- amorphous SiO2 with 1.4 free OH per nm², etch step (*O)2SiF2 + HF(g) → (*O)SiF3 + *OH (HF breaking the Si-O back bond; once the site has reacted with 1 HF), at the Si that starts bonded to F at 1.58, F at 1.58, O at 1.59 and O at 1.61 Å, whose 1.59 Å bond breaks, 1.45 nm² cell: r2SCAN+rVV10 (remark: one patch of a glass that a learned potential made; one site of one small amorphous model; the surface is metastable, as it has a lower form) ΔE_ZPE, adsorbed reactant to TS -0.08 eV, zero-point energy correction to the TS energy with respect to the isolated reactants 0.00 eV, ZPE correction to the reactant adsorption energy 0.08 eV
- Ge(100) (2×1) dimer surface, one OH and one H per dimer, OH on the same-side atom of successive dimers, reaction O-H* + AlMe3 → O-AlMe2* + CH4 (first ligand exchange), 1.28 nm² surface cell: r2SCAN+rVV10 change in activation energy on including ZPE, with the adsorbed state as the initial state -0.10 eV, ZPE correction to the transition state energy, referenced to the separated reactants -0.04 eV, zero-point energy correction to the adsorption energy before reaction 0.07 eV, zero-point vibrational energy (ZPVE) correction to the reaction energy between separated reactants and separated products 0.05 eV